First-principles data

Task: estimate the PBEsol result for hafnium(III) nitride (space group Fm$\bar{3}$m, no. 225) (with the lattice vectors of TiN) (remark: without LO-TO splitting).
Answer: highest zone-center phonon frequency 718 cm⁻¹

Q: What does PBE give for CrTiC$_{2}$ (space group R$\bar{3}$m, no. 166) (+1% strain applied along the [11$\bar{2}$0] axis) (remark: doubtful)?
A: The lattice constant c is 14.53 Å, the density is 5.563 g/cm³, the mean distance to the nearest neighbour is 2.073 Å, the shortest distance from Cr to its first shell of neighbours is 2.055 Å, the longest distance from Cr to its first shell of neighbours is 2.068 Å and the mean transverse strain is -0.231 %.

Task: estimate the r2SCAN result for wurtzite SiGe (space group P6$_{3}$mc, no. 186) (remark: doubtful: it includes the strain energy of another functional's geometry).
Answer: energy relative to the I-4m2 structure -416.7 meV/atom

Q: What does PBEsol give for Fe4Co3Mn (space group Im-3m)?
A: The elastic constant C44 is 140.1 GPa and the largest spin moment on one atom is 2.569 μB.